Calculated properties

diamond cubic silicon, defect pair of interstitial silicon and an arsenic substitutional, overall spin moment 0 μB when the defect charge is +3, 1 μB when it is +2 by r2SCAN meta-GGA (remark: one charge is never the lowest (negative U); the pair isn't bound at some charges; one charge would lose its carrier to a band; this method missed its lab check) => (+3/+2) level relative to the valence band maximum -0.02 eV, (+3/+2) level's depth below the conduction band minimum 0.79 eV
wurtzite gallium(III) nitride, defect pair of substitutional lithium on the gallium site and substitutional aluminum on the gallium site, overall spin moment 3 μB when the defect charge is +1, 2 μB when it is 0 by r2SCAN meta-GGA (remark: the same atoms are lower as another defect; the spin is unsure; one charge would lose its carrier to a band; this method missed its lab check) => (+1/0) level relative to the valence band maximum -0.15 eV, (+1/0) level's depth below the conduction band minimum 2.51 eV
HfZrO4 (Pc), Sr on Hf's site next to Ta on Hf's site, an ordered alloy, in its lowest form at each charge by DD-r2SCAN (remark: its two charges lie on unlike sites or axes; not checked against measurements) => (-1/-2) level relative to the valence band maximum 5.40 eV, pressure coefficient of the (-1/-2) transition level relative to the valence band maximum 19 meV/GPa, pressure coefficient of E_C − ε(-1/-2) -6 meV/GPa
cubic yttria, substitutional aluminum on the yttrium site, Y site with O coordination number 6 and average bond distance 2.28 Å, supercell moment 1 μB for charge +1, 0 μB for charge 0 by HSE06 hybrid DFT => (+1/0) level relative to the valence band maximum 0.87 eV, (+1/0) level's depth below the conduction band minimum 4.79 eV
ordered Mg0.75Cd0.25Te (No. 215), substitutional nickel on the cadmium site, atomically ordered alloy by HSE06 hybrid DFT (remark: spin-orbit coupling matters here, and is left out; less sure for a partly filled d or f shell; the host's gap may be too narrow; this method missed its lab check) => (0/-1) level relative to the valence band maximum 1.66 eV, (0/-1) level's depth below the conduction band minimum 1.10 eV
rhombohedral YOF (R-3m), vanadium (V, which isn't a vacancy) on Y's site by r2SCAN with HSE06 band edges (remark: less sure for a partly filled d or f shell; the carriers may be the host's own; a charge may not be stable; the host's gap may be too narrow; this method missed its lab check) => (-1/-2) level relative to the valence band maximum 5.99 eV, (-1/-2) level's depth below the conduction band minimum 0.65 eV, (-2/-3) level relative to the valence band maximum 6.32 eV, (-2/-3) level's depth below the conduction band minimum 0.32 eV
ordered AlSb0.125As0.875 (No. 216), manganese interstitial, atomically ordered alloy by HSE06 hybrid DFT (remark: a lower state may be missing; less sure for a partly filled d or f shell; this method missed its lab check) => (+2/+1) level relative to the valence band maximum 1.20 eV, (+2/+1) level's depth below the conduction band minimum 0.47 eV
m-hafnia, defect pair of the hydrogen interstitial and substitutional tungsten on the hafnium site, spin state with total moment 1 μB for defect charge +2 and 2 μB for defect charge +1, metastable form of the defect at charge +1 by HSE06 hybrid DFT (remark: the pair isn't bound at some charges) => (+2/+1) level relative to the valence band maximum 3.29 eV, (+2/+1) level's depth below the conduction band minimum 2.43 eV